Computed values

At the PBEsol level, the lutetium carbide Lu4C3 (I-43d) shows an elastic stiffness constant C44 of 43.32 GPa, a Poisson's ratio (Voigt–Reuss–Hill average) of 0.301, a longitudinal wave velocity of the polycrystalline aggregate of 3.814 km s⁻¹, a transverse acoustic velocity v_T in polycrystalline form of 2.034 km s⁻¹ and a Debye temperature from elastic constants of 273.1 K.

At the MACE-MPA-0 (machine-learned potential) level, Rh2Ga2Ge (P-3m1) shows an elastic stiffness constant C44 of 49.63 GPa, a Poisson's ratio (Voigt–Reuss–Hill average) of 0.349, a longitudinal wave velocity of the polycrystalline aggregate of 4.875 km s⁻¹, a transverse acoustic velocity v_T in polycrystalline form of 2.348 km s⁻¹ and a Debye temperature from elastic constants of 311.4 K.

According to PET-MAD-S 1.6 (machine-learned potential), Cd3MgSeTe3 (P3m1) has an elastic stiffness constant C44 of 8.84 GPa, a Poisson's ratio (Voigt–Reuss–Hill average) of 0.370, a longitudinal wave velocity of the polycrystalline aggregate of 3.218 km s⁻¹, a transverse acoustic velocity v_T in polycrystalline form of 1.460 km s⁻¹ and a Debye temperature from elastic constants of 152.5 K.

At the LDA level, Mg3PBr3 (Pm-3m) shows an elastic stiffness constant C44 of 29.71 GPa, a Poisson's ratio (Voigt–Reuss–Hill average) of 0.231, a longitudinal wave velocity of the polycrystalline aggregate of 5.185 km s⁻¹, a transverse acoustic velocity v_T in polycrystalline form of 3.066 km s⁻¹ and a Debye temperature from elastic constants of 360.9 K.

At the PBEsol level, GaIn4P3Sb2 (R3m) shows an elastic stiffness constant C44 of 23.14 GPa, a Poisson's ratio (Voigt–Reuss–Hill average) of 0.306, an empirically predicted hardness H_V of 3.671 GPa, a longitudinal wave velocity of the polycrystalline aggregate of 4.106 km s⁻¹, a transverse acoustic velocity v_T in polycrystalline form of 2.170 km s⁻¹ and a Debye temperature from elastic constants of 238.3 K.

According to PET-OMat-S (machine-learned potential), GaIn6P3As4 (R3m) has an elastic stiffness constant C44 of 25.32 GPa, a Poisson's ratio (Voigt–Reuss–Hill average) of 0.272, an empirically predicted hardness H_V of 4.343 GPa, a longitudinal wave velocity of the polycrystalline aggregate of 4.292 km s⁻¹, a transverse acoustic velocity v_T in polycrystalline form of 2.403 km s⁻¹ and a Debye temperature from elastic constants of 264.1 K.

According to PET-MAD-S 1.6 (machine-learned potential), NaK2F3 (I4/mmm) has an elastic stiffness constant C44 of 14.65 GPa, a Poisson's ratio (Voigt–Reuss–Hill average) of 0.263, a longitudinal wave velocity of the polycrystalline aggregate of 4.983 km s⁻¹, a transverse acoustic velocity v_T in polycrystalline form of 2.825 km s⁻¹ and a Debye temperature from elastic constants of 364.3 K.

According to PET-MAD-S 1.6+D3(BJ) (machine-learned potential), Cu2TeI6 (R-3) has an elastic stiffness constant C44 of 6.08 GPa and a Poisson's ratio (Voigt–Reuss–Hill average) of 0.274.

At the EAM (force field) level, Ta5Mo3 (P4/mmm) shows an elastic stiffness constant C44 of 94.23 GPa, a Poisson's ratio (Voigt–Reuss–Hill average) of 0.329, a longitudinal wave velocity of the polycrystalline aggregate of 4.675 km s⁻¹, a transverse acoustic velocity v_T in polycrystalline form of 2.361 km s⁻¹ and a Debye temperature from elastic constants of 306.3 K.

At the PET-MAD-S 1.6 (machine-learned potential) level, the Sr-Li-Al compound SrLi2Al3 (P6/mmm) shows an elastic stiffness constant C44 of 37.90 GPa, a Poisson's ratio (Voigt–Reuss–Hill average) of 0.177, a longitudinal wave velocity of the polycrystalline aggregate of 5.895 km s⁻¹, a transverse acoustic velocity v_T in polycrystalline form of 3.694 km s⁻¹ and a Debye temperature from elastic constants of 440.7 K.

According to PET-OMat-S (machine-learned potential), the Zr-Ti-Zn-In compound ZrTiZnIn (P4mm) has an elastic stiffness constant C44 of 70.31 GPa, a Poisson's ratio (Voigt–Reuss–Hill average) of 0.308, a longitudinal wave velocity of the polycrystalline aggregate of 4.629 km s⁻¹, a transverse acoustic velocity v_T in polycrystalline form of 2.440 km s⁻¹ and a Debye temperature from elastic constants of 304.9 K.

According to PET-OMat-S (machine-learned potential), the hafnium gold tin nitride Hf4AuSnN2 (P-6m2) has an elastic stiffness constant C44 of 80.44 GPa, a Poisson's ratio (Voigt–Reuss–Hill average) of 0.305, a longitudinal wave velocity of the polycrystalline aggregate of 4.339 km s⁻¹, a transverse acoustic velocity v_T in polycrystalline form of 2.298 km s⁻¹ and a Debye temperature from elastic constants of 300.9 K.

At the r2SCAN level, the Mg-Sc-In compound MgSc2In (Fm-3m) shows an elastic stiffness constant C44 of 71.55 GPa and a Poisson's ratio (Voigt–Reuss–Hill average) of 0.271.

At the SevenNet-0 (machine-learned potential) level, the cesium lanthanum lead fluoride CsLaPbF6 (P3) shows an elastic stiffness constant C44 of 14.29 GPa, a Poisson's ratio (Voigt–Reuss–Hill average) of 0.318, a longitudinal wave velocity of the polycrystalline aggregate of 3.122 km s⁻¹, a transverse acoustic velocity v_T in polycrystalline form of 1.612 km s⁻¹ and a Debye temperature from elastic constants of 205.8 K.

At the PBEsol level, Sr2NBr (strontium nitride bromide) (R-3m) shows an elastic stiffness constant C44 of 28.42 GPa, a Poisson's ratio (Voigt–Reuss–Hill average) of 0.251, a longitudinal wave velocity of the polycrystalline aggregate of 4.399 km s⁻¹, a transverse acoustic velocity v_T in polycrystalline form of 2.536 km s⁻¹ and a Debye temperature from elastic constants of 291.1 K.

At the EAM (force field) level, the Mg-W-Pd compound MgWPd6 (P4/mmm) shows an elastic stiffness constant C44 of 51.43 GPa, a Poisson's ratio (Voigt–Reuss–Hill average) of 0.391, a longitudinal wave velocity of the polycrystalline aggregate of 3.986 km s⁻¹, a transverse acoustic velocity v_T in polycrystalline form of 1.686 km s⁻¹ and a Debye temperature from elastic constants of 224.8 K.

According to PET-OMAD-S (machine-learned potential), TiV2CN2 (I4mm) has an elastic stiffness constant C44 of 134.6 GPa, a Poisson's ratio (Voigt–Reuss–Hill average) of 0.244, a longitudinal wave velocity of the polycrystalline aggregate of 9.162 km s⁻¹, a transverse acoustic velocity v_T in polycrystalline form of 5.329 km s⁻¹ and a Debye temperature from elastic constants of 849.6 K.

According to MACE-MPA-0 (machine-learned potential), the Y-Ir-Cu compound Y3Ir2Cu (P4/mmm) has an elastic stiffness constant C44 of 41.66 GPa, a Poisson's ratio (Voigt–Reuss–Hill average) of 0.346, a longitudinal wave velocity of the polycrystalline aggregate of 3.921 km s⁻¹, a transverse acoustic velocity v_T in polycrystalline form of 1.903 km s⁻¹ and a Debye temperature from elastic constants of 232.2 K.

According to PET-MAD-S 1.6 (machine-learned potential), B4P2AsSb (P-4m2) has an elastic stiffness constant C44 of 145.3 GPa, a Poisson's ratio (Voigt–Reuss–Hill average) of 0.162, an empirically predicted hardness H_V of 18.65 GPa, a longitudinal wave velocity of the polycrystalline aggregate of 8.153 km s⁻¹, a transverse acoustic velocity v_T in polycrystalline form of 5.177 km s⁻¹ and a Debye temperature from elastic constants of 710.1 K.

At the MACE-MPA-0 (machine-learned potential) level, Hg2Zn2SSe3 (P3m1) shows an elastic stiffness constant C44 of 14.60 GPa, a Poisson's ratio (Voigt–Reuss–Hill average) of 0.340, a longitudinal wave velocity of the polycrystalline aggregate of 3.367 km s⁻¹, a transverse acoustic velocity v_T in polycrystalline form of 1.659 km s⁻¹ and a Debye temperature from elastic constants of 186.6 K.

At the PET-MAD-S 1.6 (machine-learned potential) level, the lead tin telluride Pb5SnTe6 (P-3m1) shows an elastic stiffness constant C44 of 36.54 GPa, a Poisson's ratio (Voigt–Reuss–Hill average) of 0.275, a longitudinal wave velocity of the polycrystalline aggregate of 2.927 km s⁻¹, a transverse acoustic velocity v_T in polycrystalline form of 1.630 km s⁻¹ and a Debye temperature from elastic constants of 165.7 K.

At the PET-OMat-S (machine-learned potential) level, the beryllium sodium tin sulfide BeNa2SnS4 (I-4) shows an elastic stiffness constant C44 of 23.96 GPa, a Poisson's ratio (Voigt–Reuss–Hill average) of 0.308, a longitudinal wave velocity of the polycrystalline aggregate of 4.532 km s⁻¹, a transverse acoustic velocity v_T in polycrystalline form of 2.385 km s⁻¹ and a Debye temperature from elastic constants of 278.6 K.

At the MACE-MPA-0 (machine-learned potential) level, LiInO2 (lithium indium oxide) (I-42d) shows an elastic stiffness constant C44 of 43.21 GPa, a max. Γ phonon freq. (computed cell) of 564.6 cm-1 and a Poisson's ratio (Voigt–Reuss–Hill average) of 0.329.

At the MACE-MPA-0 (machine-learned potential) level, Hf6C2O (P-31m) shows an elastic stiffness constant C44 of 70.77 GPa, a max. Γ phonon freq. (computed cell) of 482.1 cm-1, a Poisson's ratio (Voigt–Reuss–Hill average) of 0.293, a longitudinal wave velocity of the polycrystalline aggregate of 4.633 km s⁻¹, a transverse acoustic velocity v_T in polycrystalline form of 2.505 km s⁻¹ and a Debye temperature from elastic constants of 330.8 K.